polar orthorhombic (Pca21) Hf0.5Zr0.5O2 with Al on 3.12% of the cation sites, Sc on 3.12% of the cation sites and compensating vacancies on 1.56% of the O sites, stress-free, one quasi-random Hf15Zr15AlScO63 cell / r2SCAN+rVV10 / average Born effective charge of Al: 3.10 e / average Born effective charge of Hf: 5.21 e / average Born effective charge of Zr: 5.29 e / average Born effective charge of Sc: 4.02 e / average Born effective charge of O: -2.61 e
wurtzite GaN with 8.33% Ca and 8.33% Ge on the cation sublattice, stress-free, one quasi-random Ga40Ca4Ge4N48 cell, lowest unconstrained path found for polarization reversal in 48 formula units / HSE06 on r2SCAN+rVV10 geometries / calculated VBM–CBM gap (at the transition state): 2.7 eV